Calculated properties

strontium tellurate (SrTeO₄) [Pbcn], (100) surface plane, 8.4 Å thin film by TASK → EA 3.89 eV
MgCdSSe(010) surface [Pm], 10.4 Å thin film by DFT (r2SCAN) → EA 3.72 eV
CsAcSSe(112̄0) surface [R3m], 8.9 Å thin film by DFT (PBEsol) → EA 1.81 eV
HgPbO₃(112̄0) surface [R3̄], 5.8 Å thin film by DFT (r2SCAN) → EA 6.04 eV